DFT results

With DFT-PBEsol, we obtain for an isolated C adatom on Ru(10$\bar{1}$0) a distance to the nearest Ru atom (at the easiest hop's saddle) of 1.86 Å, a height above the clean surface's outermost atom (at the easiest hop's saddle) of 0.92 Å, a Bader charge (at the easiest hop's saddle) of -0.55 e and a magnitude of its Hirshfeld spin moment (at the easiest hop's saddle) of 0.00 μB.